Computed values

gaseous VH2, name: vanadium dihydride | ωB97M-V//ωB97X-D3(BJ) | spin multiplicity of the ground state 4
gaseous AlI2⁺, cation of: aluminium diiodide | ωB97M-V//ωB97X-D3(BJ) | spin multiplicity of the ground state 1